{"compound": "wurtzite ZnO", "space_group": "P63mc", "system": "Sb on Zn's site, charge +3, no free-carrier scattering, 1e20 defects/cm³, averaged over directions", "method": "r2SCAN + T-matrix and Boltzmann transport", "remark": "this method missed its lab check on dopants that give free carriers; the defect's scattering is probably a little low; the change in the bonds probably reaches beyond the atoms calculated", "lattice thermal conductivity at 300 K (with only the defect's force-constant change) [W/(m K)]": 24.4}
{"compound": "2H-aluminum nitride", "system": "Sr_Al center, charge -1, no free-carrier scattering, averaged over directions", "method": "HSE06 (partly with r2SCAN force constants) + T-matrix and Boltzmann transport", "remark": "the same calculation in r2SCAN missed its lab check on dopants that give free carriers; the defect's scattering is probably a little low", "lattice thermal conductivity at 300 K (1e17 defects/cm³) [W/(m K)]": 337, "lattice thermal conductivity at 300 K (1e18 defects/cm³) [W/(m K)]": 318, "lattice thermal conductivity at 300 K (1e19 defects/cm³) [W/(m K)]": 247, "lattice thermal conductivity at 300 K (1e20 defects/cm³) [W/(m K)]": 115, "lattice thermal conductivity at 300 K (1e21 defects/cm³) [W/(m K)]": 33.0}
{"compound": "c-boron arsenide", "system": "O_i center, neutral, 1e20 defects/cm³", "method": "HSE06 (partly with r2SCAN force constants) + T-matrix and Boltzmann transport", "remark": "the same calculation in r2SCAN missed its lab check; from a small supercell, whose images affect the defect strongly; rough, as an atom is too loosely held to be harmonic", "lattice thermal conductivity at 300 K (free paths limited by boundaries to 20 nm) [W/(m K)]": 20.6, "lattice thermal conductivity at 300 K (free paths limited by boundaries to 100 nm) [W/(m K)]": 60.9, "lattice thermal conductivity at 300 K (free paths limited by boundaries to 1000 nm) [W/(m K)]": 138}
{"compound": "ZnInGaO4 (indium gallium zinc oxide)", "space_group": "R3m", "system": "Ti_In center, ordered model, charge +1, no free-carrier scattering, 1e20 defects/cm³, averaged over directions", "method": "PBEsol (partly with r2SCAN force constants) + T-matrix and Boltzmann transport", "remark": "the same calculation in r2SCAN missed its lab check on dopants that give free carriers; the change in the bonds probably reaches beyond the atoms calculated; the real, disordered material conducts heat much less well", "lattice thermal conductivity at 300 K (with only the defect's mass change) [W/(m K)]": 22.1}
{"compound": "4H-SiC", "space_group": "P63mc", "system": "Bi on Si's site, 4H polytype, hexagonal (h) Si site, charge +1, no free-carrier scattering, 1e20 defects/cm³, averaged over directions", "method": "r2SCAN + T-matrix and Boltzmann transport", "remark": "this method missed its lab check on dopants that give free carriers; the defect's scattering is probably a little low", "lattice thermal conductivity at 300 K (with only the defect's force-constant change) [W/(m K)]": 317}
{"compound": "C (carbon)", "space_group": "Fd-3m", "system": "Ru_C center, neutral, 1e20 defects/cm³", "method": "r2SCAN + T-matrix and Boltzmann transport", "remark": "this method missed its lab check", "lattice thermal conductivity at 300 K (with only the defect's mass change) [W/(m K)]": 546, "lattice thermal conductivity at 300 K (with only the defect's force-constant change) [W/(m K)]": 1010}
{"compound": "zincblende GeSi", "system": "Pt_Si center, ordered model, neutral, 1e20 defects/cm³", "method": "PBEsol (partly with r2SCAN force constants) + T-matrix and Boltzmann transport", "remark": "the same calculation in r2SCAN missed its lab check; may not be converged in the phonon mesh; rough, as its electronic state depends on the k-points; the real, disordered material conducts heat much less well; rough, as an atom is too loosely held to be harmonic; the force constants are rough", "lattice thermal conductivity at 300 K (free paths limited by boundaries to 20 nm) [W/(m K)]": 6.30, "lattice thermal conductivity at 300 K (free paths limited by boundaries to 100 nm) [W/(m K)]": 10.9, "lattice thermal conductivity at 300 K (free paths limited by boundaries to 1000 nm) [W/(m K)]": 14.4}
{"compound": "MgO (magnesia)", "space_group": "Fm-3m", "system": "K_Mg center, charge -1, no free-carrier scattering, 1e20 defects/cm³", "method": "r2SCAN + T-matrix and Boltzmann transport", "remark": "this method missed its lab check on dopants that give free carriers; the defect's scattering is probably a little low", "lattice thermal conductivity at 300 K (free paths limited by boundaries to 20 nm) [W/(m K)]": 16.4, "lattice thermal conductivity at 300 K (free paths limited by boundaries to 100 nm) [W/(m K)]": 25.5, "lattice thermal conductivity at 300 K (free paths limited by boundaries to 1000 nm) [W/(m K)]": 34.3}